Calculated properties

## gas-phase protolysis SiH(N(CH3)2)3 + HCl → SiCl(N(CH3)2)3 + H2
PBE0-D3(BJ)//ωB97X-D3(BJ) results
enthalpy of reaction at 298 K: -105.9 kJ/mol

## O(2×2)/Ru(0001) surface with hcp-site O at 1/4 ML coverage, N atom (bonded to 2 C and Si) of intact adsorbed SiH3(NEt2), θ = 0.99 nm⁻²
r2SCAN ΔSCF on r2SCAN+rVV10 geometries results
remark: its lab check passed, but had no case like this; at best metastable, as a reacted form is lower; the hole is probably overscreened in this small cell
N 1s binding energy (referenced to the Fermi level, calibrated to one measured line): 398.13 eV

## rock-salt PbSe (Fm-3m), substitutional Y impurity at the Pb site, using elemental reference phases for the atomic chemical potentials
r2SCAN+rVV10 with HSE06 band edges results
remark: not checked against measurements
defect formation energy with EF halfway between the VBM and CBM: -3.79 eV
preferred defect charge q with the electron chemical potential at mid-gap: 1 e

## aqueous H3PO4 attack breaking the Si-O bond of Si(CH2OH)(OH)2-OSiH3 (cluster model of a low-k dielectric film or a silane monolayer), 1 M etchant, 3 more waters treated explicitly, associative channel
ωB97M-V/C-PCM//B3LYP-D4 results
remark: this method missed its lab check; the change with temperature is unreliable
base-10 logarithm of the per-bond Eyring rate in s⁻¹ at 80 °C and an etchant concentration of 1 mol L⁻¹: 1.8
base-10 logarithm of the per-bond Eyring rate in s⁻¹ at 160 °C and an etchant concentration of 1 mol L⁻¹: 1.6

## gaseous Rh(OOH)F5
ωB97M-V//ωB97X-D3(BJ) results
remark: spin-contaminated; a ground state's spin is unsure; a species has a lower, rearranged form
energy of the quartet relative to the doublet: 1.6 kJ/mol

## a-In-Ga-O (cation ratio In:Ga = 1:5), Ga atom (bonded to 4 O at 1.81 to 1.86 Å), pristine, quenched model 6
HSE06 on r2SCAN geometries results
remark: such values missed their lab check; a learned potential made the glass
C_Q(⁷¹Ga): -17.6 MHz

## monoclinic HfO2 (P21/c), interstitial P, charge +3, no free-carrier scattering, 1e20 defects/cm³
r2SCAN + T-matrix and Boltzmann transport results
remark: this method missed its lab check on dopants that give free carriers; the defect's scattering is probably a little low; the host's anharmonic force constants fit less well than usual
avg. phonon-defect relaxation rate 1/τ_def (f = 1.5 THz): 6.8 ns⁻¹
avg. phonon-defect relaxation rate 1/τ_def (f = 2 THz): 25 ns⁻¹
avg. phonon-defect relaxation rate 1/τ_def (f = 3 THz): 110 ns⁻¹
avg. phonon-defect relaxation rate 1/τ_def (f = 4 THz): 150 ns⁻¹
avg. phonon-defect relaxation rate 1/τ_def (f = 6 THz): 160 ns⁻¹
avg. phonon-defect relaxation rate 1/τ_def (f = 8 THz): 200 ns⁻¹

## Al_Se in free-standing monolayer 1T-PtSe2
HSE06 results
remark: depends on the cell's size; a hybrid suits the metal reservoir poorly; not checked against measurements
zero-charge formation energy relative to fcc Al and solid Se: 1.01 eV

## rutile GeO2, substitutional Ga impurity at the Ge site adjacent to a substitutional Al impurity at the Ge site, charge 0, spin 1, about Cs symmetry, nucleus: O with 1 Ge at 1.95 Å, 1 Al at 2.00 Å and 1 Ga at 2.06 Å, with the most spin
HSE06 results
isotropic ¹⁷O hyperfine constant A_iso: -27.0 MHz
anisotropic ¹⁷O hyperfine coupling constant b (A∥ = a + 2b): -64.2 MHz
e²qQ/h for ¹⁷O: -12.5 MHz
quadrupolar asymmetry parameter ηQ: 0.28
∫(ρ↑ − ρ↓) dV over the atom's Voronoi cell: 0.847 electrons
s-orbital spin population in the atom's PAW sphere: 0.013 electrons

## ZnTe:Ga (F-43m, N_Ga = 2.8×10²⁰ cm⁻³, 1.56% of Zn sites), regular array of uncharged dopant atoms, r2SCAN+rVV10-optimized cell of the undoped host, spin-orbit effects omitted
r2SCAN results
remark: not checked against measurements; its carriers are neither clearly free nor bound
host-core-aligned shift of the valence band maximum (VBM) with doping: -0.006 eV
Bloch character retained by the valence band edge: 100 %
VBM weight on Ga: 0.1 %
spin splitting at the top of the valence band (E_minority − E_majority): 0.005 eV

## complex formation step C6H5N3 + [Rh(H2O)6]³⁺ ⇌ [Rh(C6H5N3)(H2O)5]³⁺ + H2O in aqueous medium, ligand, in any protonation state: benzotriazole
PBE0-D3(BJ)/SMD//B3LYP-D4 with 12 explicit outer waters results
remark: the same calculation in ωB97M-V/SMD missed its lab check; the method's mean absolute error on like measurements is 3.3 log units
log10 of the stability constant at 25 °C: 8.1

## isolated slab with 6 metal-atom layers built from bulk ferroelectric Pca21 Hf0.5Zr0.5O2 in the (100) orientation, polar axis: c, ordering: alternate Hf and Zr planes, adsorbate loading per face: 2 NH3 per 26 Å²
r2SCAN+rVV10 results
remark: not checked against measurements
mean M–(μ_4-O) bond distance on the face with negative bound charge: 2.26 angstrom
average net Bader charge of O with 4 cation neighbors at the P− surface: -1.36 e